Simulation summary

We ran rev-vdW-DF2 on tetragonal HfNb2VC4 [#139] (remark: doubtful: it includes the strain energy of another functional's geometry) and found that its formation energy from the elements is -0.70 eV/atom.

When orthorhombic ZnTeO3 [#62] is calculated with DFT (PBEsol), the formation energy from the elements is -1.20 eV/atom. In experiments on ZnTeO3 (amorphous), the formation enthalpy is -689.6 kJ/mol.

We ran DFT (r2SCAN) on Sr2In3GaO8 [R-3m] and found that its formation energy from the elements is -2.19 eV/atom.

We ran rev-vdW-DF2 on Mg2Rh3In [P4/mmm] (remark: doubtful: it includes the strain energy of another functional's geometry) and found that its formation energy from the elements is -0.23 eV/atom.